DFT (PBEsol) gives Al_{Ga} in triclinic Ca2Pt2Ga (#2) (1 out of 6) an energy of substitution of -0.15 eV. optPBE-vdW predicts that Sb_{P} in cubic Pu4As3P (#221) (1 out of 4) has an energy of substitution of 1.16 eV. r2SCAN meta-GGA predicts that Tl_{Cd} (site 5 of 5) in triclinic Cd5Zn5S8Te2 (#1) (1 out of 10) has an energy of substitution of 1.75 eV. r2SCAN+SOC gives Bi_{Ge} (site 1 of 2) in germanium-III (1 out of 48) (remark: doubtful: it includes the strain energy of another functional's geometry) an energy of substitution of 1.32 eV. PET-MAD-S 1.6 (machine-learned potential) predicts that Sn substituting for Al in HfCu2Al (P63/mmc) (1 in 8) has an energy of substitution of 0.52 eV. DFT (PBEsol) gives Ni_{Ag} (next to 6 Al and 3 Y) in trigonal YAgAl (#157) (1 out of 9) an energy of substitution of -0.59 eV. DFT-LDA gives In_{Al} in tetragonal aluminum (#139) (1 out of 36) (remark: doubtful: it includes the strain energy of another functional's geometry) an energy of substitution of 0.62 eV. r2SCAN+D3(BJ)-ATM predicts that Sn_{Sb} in triclinic Cs2Ba3Cu2Sb2S10 (#2) (1 out of 4) has an energy of substitution of 0.29 eV. HSE06 hybrid DFT predicts that Al_{Sn} in cubic RhSn2 (#225) (1 out of 16) has an energy of substitution of -0.22 eV. DFT (PBEsol) gives Fe_{Cr} in cubic CrRh3 (#221) (1 out of 8) an energy of substitution of 0.23 eV. OFR2 gives As_{P} in WZ indium phosphide (1 out of 18) (remark: doubtful: it includes the strain energy of another functional's geometry) an energy of substitution of 0.06 eV. r2SCAN meta-GGA gives Ir_{Ta} (6-fold site) in hexagonal tantalum nitride (#189) (1 out of 18) an energy of substitution of 5.02 eV. DFT (PBEsol) gives Ag_{Mg} in monoclinic MgYCu (#12) (1 out of 12) an energy of substitution of -0.26 eV. rMS-RPBEl gives Na substituting for Ti in rhombohedral BaTiO3 (R3m) (1 in 7) (remark: doubtful: it includes the strain energy of another functional's geometry) an energy of substitution of 9.51 eV. DFT (PBEsol) gives Hf_{Y} in rhombohedral Y6MoO12 (#148) (1 out of 12) (remark: doubtful: two programs disagree under PBEsol) an energy of substitution of 0.14 eV. r2SCAN+SOC gives I_{Se} in trigonal Sc2Se (#164) (1 out of 9) (remark: doubtful: it includes the strain energy of another functional's geometry) an energy of substitution of 2.35 eV.